Calculated properties

When orthorhombic TaNbW2Si8 (tantalum niobium tungsten silicide) [Cmm2] (Cmm2 ordering, 25% unlike pairs) is calculated with PET-OMAD-S (machine-learned potential), the energy relative to the Cmm2 ordering with 50% unlike pairs is 3.807 meV per atom.